crystal; space group; system; theory; result
CdBiS2Cl; Pnma; (001) surface, 12.5 Å film; DFT (PBEsol); electron affinity χ 4.14 eV
InBP2; R3m; (11-20) facet, 5.4 Å thick layer; DFT (PBE); electron affinity χ 4.04 eV
3R-NbS2; R3m; -; optB88-vdW; V/N 19.6 Å^3/atom
LaCoSi; P4/nmm; -; DFT-LDA; net magnetic moment μ 0.09 μB per atom